formula & case & method & remark & ΔΦ$_{Bn}$ (mean of top and bottom interfaces, up minus down polarization) [eV] & ΔE (P$_{up}$ state minus P$_{down}$ state) [J/m^2] & V$_{TE}$ at which both polarities are equally favorable in energy (first-order estimate) [V] \\
\hline
short-circuited RuAl(110)/Hf$_{0.5}$Zr$_{0.5}$O$_2$(001)/RuAl(110) capacitor with a ferroelectric Pca2_1 film & 8 cation planes thick, ordered alloy, CsCl-type RuAl strained to fit the film, abrupt single-domain model, polarization counted from cubic fluorite, with 1 O added for each outermost cation at its top interface & r2SCAN+rVV10 & not checked against measurements; an electrode reconstructed & -0.15 & -0.29 & 0.26 \\